formula, symmetry, system, functional, remark, result
amorphous In-Ga oxide (In:Ga = 1:1), -, O vacancy holding two H (charge 0), r²SCAN, not checked against measurements; a learned potential made the glass; with the core hole its sign may differ; some sites include a lasting rearrangement of the glass, "initial-state O 1s core-electron binding energy shift (ΔCEBE) from the same atoms in the defect-free host, averaged over O within 4 Å of the defect, mean of 8 sites sampled -0.01 eV; O 1s core-level shift ΔEB in the initial-state approximation, averaged over all O within 4 Å of the defect and referenced to those atoms without the defect (lowest value among 8 sites) -0.11 eV; initial-state ΔEB(O 1s) (mean for the defect's O neighbors within 4 Å, referenced to the same atoms in the defect-free cell, highest of 8 sites) 0.03 eV; 1σ scatter in the initial-state O 1s XPS binding-energy shift among 8 sites, each averaged over the O within 4 Å of the defect, relative to the same atoms without it 0.05 eV"
β-trisilicon tetranitride, P63/m, "pair made of O substituting for N and a vacant N site (ON–VN), N sites with 3 Si ligands, mean bond length 1.73 Å, and 3 Si ligands, mean bond length 1.74 Å, net spin moment 0 μB when the charge is +2 and 1 μB when it is +1, metastable geometry at charge +2", r²SCAN, one charge is never the lowest (negative U); the pair isn't bound at some charges; such values missed their lab check, luminescence band width at 0 K for capture of an electron by the defect with charge +2 0.54 eV
Co at the Σ3 (111)[1-10] symmetric tilt grain boundary (coherent twin) in fcc Rh, -, "substituting for Rh, 3.2 solute atoms per nm²", GGA-PBEsol, -, μ(Co solute) 1.78 μ_B
zinc-blende ZnSe, F-43m, Bi substituting for Zn (BiZn), DD-RSH-CAM, -, "shortest Bi–Se bond length, q = +2 2.69 angstrom; displacement of Bi from the lattice site in charge state +2 0.03 angstrom; shortest Bi–Se bond length, q = +1 2.74 angstrom; displacement of Bi from the lattice site in charge state +1 0.14 angstrom; shortest Bi–Se bond length, q = 0 2.74 angstrom; displacement of Bi from the lattice site in charge state 0 0.88 angstrom"
ordered Hf0.5Zr0.5O2, Pc, "Cr substituting for Hf (CrHf), net magnetization 1 μB (q = +1), 2 μB (q = 0)", HISS, such values missed their lab check, luminescence band width at 0 K for capture of an electron by the defect with charge +1 0.57 eV
reaction Si2Cl6* → 2 SiCl3* on Si-terminated TaSi2(10-12) precovered with 15.7 F per nm², -, surface cell area 1.53 nm², harmonic transition-state theory on optB88-vdW//rev-vdW-DF2, "the same calculation in rev-vdW-DF2 missed its lab check on clean surfaces' barriers; the layer has a lower arrangement that the search missed; the barrier may be far too high, as the path may not begin at the reactant's lowest pose; the surface itself rearranges; counts from the reactant's rearranged layer; the top may be too high, as its layer is in a higher form than the reactant's; the search may have missed a lower arrangement of the layer; may include a further rebuilding of the surface; may be too fast, as any rise to the separated fragments isn't counted; further bonds break past the saddle", "log10(reaction probability per collision from the gas) at 300 °C, site blocking by the layer ignored -34.9"
amorphous HfO2 surface at a coverage of 6.7 OH per nm², -, "C atom (bonded to 3 H and C; one of 4 alike) of intact adsorbed SiH3(NiPr2), at a coverage of 0.84/nm²", PBEsol ΔSCF on r2SCAN+rVV10 geometries, "not checked against measurements; one small patch, and a learned potential made the glass", C 1s binding energy shift relative to C bonded to 3 H and C in gas-phase SiH3(NiPr2) -0.55 eV
amorphous In-Ga-Zn-O (In:Ga:Zn = 2:3:1), -, "H atom (neighbours Ga at 1.54 Å (which has 5 O); nearest O at 2.21 and 2.37 Å) at interstitial H (charge -1; as H on metal; nearest metals Ga at 1.5 Å, Ga at 2.5 Å, Ga at 2.7 Å, In at 2.9 Å and In at 3.2 Å)", HSE06 on r2SCAN geometries, "such values missed their lab check, which had only other elements; a learned potential made the glass; usually not the lowest form at this charge", ²H QCC (C_Q) 0.080 MHz; quadrupolar asymmetry parameter ηQ 0.05
reaction MoH2Cp2* + H* → MoH2(Cp)* + CpH* on Mo(110), -, -, harmonic transition-state theory on optB88-vdW//rev-vdW-DF2, "the same calculation in rev-vdW-DF2 missed its lab check on barriers; an adsorbate's ring lies on the surface, and has nearly left its metal; the saddle is only one stage's, and another may be higher; the barrier may be far too high, as the path may not begin at the reactant's lowest pose; DFT didn't follow the whole path", "log10 k_fwd (s⁻¹ per site, unit coverages) at 200 °C 1.1; log10 k_fwd (s⁻¹ per site, unit coverages) at 300 °C 3.2; log10 k_fwd (s⁻¹ per site, unit coverages) at 400 °C 4.7"
clean TiN(100) surface, -, "In atom (in C2H6In; bonded to 2 C, and to N and Ti of the surface) of the adsorbed product of the step InMe3 → InMe2* + Me*, at a coverage of 0.86/nm²", PBEsol ΔSCF on r2SCAN+rVV10 geometries, not checked against measurements; the product may have lower forms, work-function-corrected In 3d5/2 core-level shift relative to In bonded to 3 C in gaseous InMe3 (adsorbate-free surface Φ added) -3.93 eV
amorphous In-Ga-Zn-O (In:Ga:Zn = 5:1:6), -, "Zn atom (bonded to 3 O and 1 H; to 4 O without the defect; 1.74 Å from the defect) at an O vacancy holding one H (charge +1; as H on metal; the missing O was bonded to 1 In and 2 Zn; nearest metals Zn at 1.9 Å, Zn at 2.0 Å, In at 2.3 Å, Zn at 2.8 Å and Zn at 3.1 Å)", HSE06 on r2SCAN geometries, such values missed their lab check; a learned potential made the glass; includes a lasting rearrangement of the glass, C_Q (e²qQ/h) of ⁶⁷Zn -28.1 MHz
clean Cu2O(111) surface, -, "Si atom (in C3H9Si; bonded to 3 C, and to O of the surface) of reacted SiMe3Cl (split into C3H9Si (on Cu and O) and Cl (on Cu)), at a coverage of 0.81/nm²", PBEsol ΔSCF on r2SCAN+rVV10 geometries, "its lab check passed, but had no case like this; another termination may be more stable; the surface is metastable, as it has a lower form; includes a rearrangement of the slab; other products may be lower", "EB(Si 2p3/2) (adsorbate-free surface E_vac = 0, calibrated to one experimental line) 106.23 eV"
amorphous InGaZnO4, -, "O atom (neighbours Ga at 1.83 Å (which has 3 O), Ga at 1.92 Å (5 O), In at 2.17 Å (5 O); 2.92 Å from the defect) at an O vacancy holding one H (charge 0; as H on metal; the missing O was bonded to 1 Ga and 3 Zn; nearest metals Zn at 1.7 Å, Zn at 1.9 Å, Ga at 2.1 Å, Zn at 2.2 Å and In at 3.4 Å)", r²SCAN, a learned potential made the glass; it may ionize in a larger cell; this form is never the stable one in HSE06, s-orbital spin population in the atom's PAW sphere 0.005 electrons; α minus β p-electron population in the atom's PAW sphere 0.029 electrons
N3 Ta4, I4/mmm, "H at a vacancy trap on the N sublattice, lowest-energy N site, H coordinated to 6 Ta", r²SCAN, not checked against measurements; a site further from the vacancy may bind it more, interstitial H–vacancy binding energy without zero-point correction (positive = attractive) 0.08 eV; interstitial H–vacancy binding energy including zero-point energy (positive = attractive) 0.03 eV
single adatom of W on Al(111) with one quarter of its top-layer sites taken by Cu, -, -, r2SCAN+rVV10, the added element's arrangement is assumed, "dTS(ad–Al), shortest, lowest-barrier hop 2.45 angstrom; elevation above the unadsorbed surface's outermost atom at the activated state of the easiest hop 1.62 angstrom; absolute Hirshfeld spin moment of the adatom at the saddle point of the easiest hop 2.50 μ_B"
beta-gallium sesquioxide, -, "W substituting for Ga (WGa), charge +1, spin 1, on the Ga site with 6 O at a mean 2.00 Å, about C1 symmetry, nucleus: W with 6 O at 1.95 to 2.11 Å, part of the defect and with the most spin", PBEsol on HSE06 geometries, "transition-metal guests' couplings missed their lab check; the orbital term is left out, and may be large; the isotropic part lacks core polarization", ¹⁸³W anisotropic HFCC (A∥ − A_iso)/2 16.3 MHz
HF2⁻ attack on the SiH(OH)-SiH2 Si-Si bond of the ring SiH(OH)(SiH2)5 in water (cluster model of amorphous Si), -, "3 additional explicit water molecules, 1 M etchant, associative mechanism", LC-ωPBE-D3(BJ)/SMD//B3LYP-D4, this method missed its lab check, "ΔG‡(25 °C, largest rise from reactants or any earlier minimum) 77.1 kJ/mol; lg(k/s⁻¹) per bond from Eyring theory at 25 °C and c(etchant) = 1 mol/L -0.7"
4H-SiC(0001):H (1 H per top Si), -, "etch step (*C)3Si• + ClF3(g) → (*C)3SiF + ClF2(g) (the dangling bond taking F from ClF3), 0.98 nm² surface cell", r2SCAN+rVV10, "not checked against measurements; a state is metallic, and so sensitive to the k-mesh; a structure isn't fully relaxed; on the hexagonally stacked one of this polytype's two terraces", energy required to desorb the volatile reaction product 0.30 eV
silicon(IV) oxide (SiO2), P3121, "α-quartz structure, uniaxial tension along [2-1-10], all other stress components relaxed", r²SCAN, past the first instability in r2SCAN, ρv² of the slowest elastic wave at 30% elongation 15.0 GPa; ρv² of the slowest elastic wave at 32.5% elongation 16.4 GPa
wurtzite-type Al0.67Sc0.33N(0001) capacitor with Ti-terminated TiN(111) electrodes at zero bias, -, "8 cation planes thick, ordered alloy with zigzag chains of the rarer cation, rock-salt TiN strained to fit the film, abrupt single-domain model, with Sc in place of all the outermost cations at its top interface, polarized toward the top interface, planes counted from the interface that the polarization points away from", r2SCAN+rVV10, not checked against measurements; the electrode is strained by up to 5.6%, LDOS at EF (cation plane 1) 0.059 per eV per cation; LDOS at EF (cation plane 2) 0.0076 per eV per cation; LDOS at EF (cation plane 3) 0.00079 per eV per cation; LDOS at EF (cation plane 4) 0.00015 per eV per cation; LDOS at EF (cation plane 5) 0.00038 per eV per cation; LDOS at EF (cation plane 6) 0.0029 per eV per cation
the reaction SiCl3F* → SiCl2F* + Cl* on Co/Si-terminated CoSi2(110), -, -, optB88-vdW//rev-vdW-DF2, the same calculation in rev-vdW-DF2 missed its lab check, activation barrier relative to the adsorbed reactant 0.53 eV; apparent activation energy relative to the gas-phase reactant 0.01 eV
non-crystalline In-Ga oxide of metal composition In:Ga = 1:2, -, "O atom (bonded to 2 In and 1 Ga; 3.51 Å from the defect) at an O vacancy holding two H (charge +2; as one H on metal and a hydroxyl; the missing O was bonded to 2 In and 1 Ga; nearest metals Ga at 1.9 Å, In at 2.3 Å, In at 2.4 Å, In at 3.4 Å and Ga at 3.5 Å)", r²SCAN, such values missed their lab check; a learned potential made the glass; includes a lasting rearrangement of the glass, ¹⁷O QCC (C_Q) 6.28 MHz; quadrupolar asymmetry parameter ηQ 0.15
gas-phase conversion of TiF4 to Ti(PH2)F3 via protonolysis by PH3 with release of HF, -, -, PBE0-D3(BJ)//ωB97X-D3(BJ), the same calculation in ωB97M-V missed its lab check on activation energies, enthalpy of the singlet transition state relative to the separated reactants at 298 K 146.5 kJ/mol
the reaction SiH3N(CH3)2* → N(CH3)2* + SiH3* on Si-terminated PtSi(011) (axes b < a < c) precovered with 3.8 CH3 per nm², -, 1.58 nm² cell, harmonic transition-state theory on RPBE//rev-vdW-DF2, "may be too fast, as any rise to the separated fragments isn't counted; the reactant is unbound in this method, so this means little", "200 °C forward rate constant, log10(k/s⁻¹) 7.8; 300 °C forward rate constant, log10(k/s⁻¹) 8.6; 400 °C forward rate constant, log10(k/s⁻¹) 9.1"